First-principles data

Lu-Ru compound LuRu (#221), (111)-oriented surface; r2SCAN meta-GGA; E_surf: 1.84 J m⁻²
hafnium zirconium silicide (Hf2ZrSi2) (#127), (211)-oriented surface; r2SCAN meta-GGA; E_surf: 2.04 J m⁻²
Sr2ZnSi2O7 (P-421m), (102) surface; r2SCAN meta-GGA; E_surf: 1.09 J m⁻²
C16 Zr2Ni(001) surface (#140), spin-restricted; r²SCAN+rVV10; E_surf: 2.20 J m⁻²
strontium ruthenium niobium oxide (Sr2RuNbO6) (#14), (010)-oriented surface; r2SCAN meta-GGA; E_surf: 1.38 J m⁻²
Zr2GeAsTe2(001) surface (#115); r²SCAN+D4; E_surf: 0.15 J m⁻²
hafnium zirconium nitride (HfZr4N) (#194), (10-13)-oriented surface; r2SCAN meta-GGA; E_surf: 1.90 J m⁻²
Ag2HgSnTe3S(110) surface (#8); r2SCAN meta-GGA; E_surf: 0.24 J m⁻²
Sr2FeTaO6 (P21/c), (001) surface; r²SCAN+U; E_surf: 1.31 J m⁻²
Zr3SiN (Cmcm), (130) surface; r2SCAN meta-GGA; E_surf: 1.72 J m⁻²
L21 ThAu2In(111) surface; r²SCAN+rVV10; E_surf: 1.30 J m⁻²
yttrium carbide (Y3C) (#164), (01-12)-oriented surface; r²SCAN+D4; E_surf: 1.01 J m⁻²